Within HSE06, a Si vacancy with 4 N in place of 4 C beside it near the interface of nitrided SiO2 on the polar faces of 4H-SiC (3.2 Å into the 4H-SiC from interface 1, the Si face, (0001), of 4H-SiC against nitrided SiO2) (remark: one site in one model) is found to have a net spin magnetic moment in charge state 0 of 0.00 μB. atomic silicon (one atom) on a freestanding monolayer h-BN nanosheet with a single B-site vacancy (at its landing site) was studied in HSE06-D3(BJ) on r²SCAN+rVV10 geometries, where its M_tot (spin) equals 1 μB and its theoretical Γ-point band gap (71-atom sheet supercell) equals 2.90 eV. Within HSE06, an O vacancy with added S near the interface of amorphous SiO2 on amorphous InGaZnO4 (3.3 Å into the amorphous InGaZnO4 from interface 1) (remark: one site in one model; the passivant doesn't stay bonded at the defect) is found to have a net spin magnetic moment in charge state +6 of 0.00 μB, a d_min of the S atom (bond to O, q = +6) of 1.507 angstrom and a q_IAO(S), charge state +6 of 1.71 e. Within HSE06, V_O + H near the Al2O3/GaN(0001) interface (a-Al2O3/GaN(0001) Ga-face, interface 1, 1.1 Å into the a-Al2O3) (remark: one site in one model; the passivant doesn't stay bonded at the defect) is found to have a net spin magnetic moment in charge state +3 of 0.00 μB, a d_min of the H atom (bond to O, q = +3) of 0.958 angstrom and a q_IAO(H), charge state +3 of 0.39 e. Within HSE06, an O vacancy with 2 N in place of 2 O beside it near the interface of amorphous ZrO2 on amorphous Al2O3 (0.1 Å into the amorphous Al2O3 from interface 1) (remark: one site in one model; involves a charge at which two N have bonded as N2 or its anion) is found to have a net spin magnetic moment in charge state +5 of 1 μB and a highest Hirshfeld atomic spin density, on N, q = +5 of 0.35 μB. an O vacancy with added H near the interface of orthorhombic Hf0.5Zr0.5O2(100) on amorphous Al2O3 (0.0 Å deep in a-Al2O3, measured from interface 1) was studied in HSE06 (remark: one site in one model; the passivant doesn't stay bonded at the defect; its depth differs with its charge), where its net spin magnetic moment in charge state +3 equals 0.00 μB, its d_min of the H atom (bond to O, q = +3) equals 0.985 angstrom and its q_IAO(H), charge state +3 equals 0.38 e. Within HSE06+D3(BJ), S substituting for O near the interface of amorphous Al2O3 on single-layer MoS2 (3.6 Å from interface 1 in a-Al2O3, coordinated by 3 Al) (remark: one site in one model) is found to have a net spin magnetic moment in charge state +2 of 0.00 μB, a d_min of the S atom (bond to O, q = +2) of 1.794 angstrom and a q_IAO(S), charge state +2 of 0.11 e. Within HSE06, interstitial O atom in the vicinity of the a-HfO2/a-InGaZn4O7 interface (site in a-InGaZn4O7 at 4.0 Å from interface no. 2, bound to 1 O in the +2 state and to 4 Zn in the -2 state) (remark: one site in one model) is found to have a net spin magnetic moment in charge state +2 of 2 μB, a nearest-neighbour distance of the O atom (O–O), q = +2 of 1.198 angstrom, a q_IAO(O), charge state +2 of 0.05 e and a highest Hirshfeld atomic spin density, on O, q = +2 of 0.96 μB. Ga on Al's site near the interface of Al2O3 on Al0.25Ga0.75N(0001) (1.7 Å into the amorphous Al2O3 from interface 1, the Ga face, (0001), of Al0.25Ga0.75N against Al2O3, at a site bonded to 5 O) was studied in HSE06 (remark: one site in one model), where its net spin magnetic moment in charge state -2 equals 0.00 μB, its d_min of the Ga atom (bond to O, q = -2) equals 1.964 angstrom and its q_IAO(Ga), charge state -2 equals 0.57 e. interstitially incorporated H close to where the SiO2 film meets the Si(001) substrate in model 3 (site in a-SiO2 at 1.3 Å from interface no. 1, coordinated by 1 Si in the +1 state and by 1 Si in the -1 state) was studied in HSE06 (remark: one site in one model), where its net spin magnetic moment in charge state +1 equals 0.00 μB, its d_min of the H atom (bond to Si, q = +1) equals 1.465 angstrom and its q_IAO(H), charge state +1 equals -0.10 e. Within HSE06, a Ga vacancy with added 2 H near the interface of Al2O3 on As-terminated In0.5Ga0.5As(001) (depth 5.4 Å in the In0.5Ga0.5As, upper As-terminated (001) face against Al2O3, interface 1) (remark: one site in one model) is found to have a net spin magnetic moment in charge state -1 of 0.00 μB. Within HSE06, a near-interfacial germanium vacancy in a SiO2/Si0.5Ge0.5 heterostructure ((001) orientation, Si0.5Ge0.5 strained to match Si) (2.1 Å into Si0.5Ge0.5 from interface no. 1, site having 2 Ge and 2 Si atoms as bonding partners) (remark: one site in one model; the defect moves or rebonds away from this site; its rebonding leaves an atom further out short of a bond) is found to have a net spin magnetic moment in charge state -2 of 0.00 μB and a minimum Si–Si distance across the vacancy (q = -2) of 2.40 angstrom.